First-principles data

uncovered Ru(0001) compared with hydroxyl-covered monoclinic ZrO2(-111), bridging OH density 4.5 nm⁻², initial uptake of bis(ethylcyclopentadienyl)ruthenium after the inhibitor trimethoxy(propyl)silane (100 Pa; a layer with a one-molecule gap in each cell wherever it stays), gas-phase precursor at a pressure of 10 Pa; transition-state theory on optB88-vdW//r2SCAN+rVV10 (no better than guessing on published processes) (remark: r2SCAN+rVV10 missed its lab check on sticking probabilities; first steps on ideal surfaces, not a film's selectivity; this approach missed its lab check on selectivity; uptake on ZrO2 may be too low); log10 of the Ru(0001)/ZrO2 uptake rate ratio at 250 °C 20.7; log10 of the Ru(0001)/ZrO2 uptake rate ratio at 350 °C 18.3